Simulation summary

With LDA, we obtain for CuGe (Immm) a D(E) averaged from about 0.2 eV below to about 0.2 eV above E<sub>F</sub> of 0.322 states/eV per atom and an average v<sub>F</sub> of 8.173 10⁵ m/s.

Calculations on a two-dimensional crystal of PbFI (uniaxial strain ε<sub>yy</sub> = +1%, y in-plane and ⊥ shortest lattice vector) with PBEsol yield a strain energy per atom of 0.315 meV atom⁻¹ and a 2D uniaxial stress σ (positive in tension) of 0.443 N/m.

With PBEsol, we obtain for Pd<sub>6</sub>AgAl<sub>2</sub> (Fmmm) a D(E) averaged from about 0.2 eV below to about 0.2 eV above E<sub>F</sub> of 0.354 states/eV per atom.

With r2SCAN, we obtain for GeZnSi2O6 (P3m1) a formation enthalpy of -1.67 eV/atom.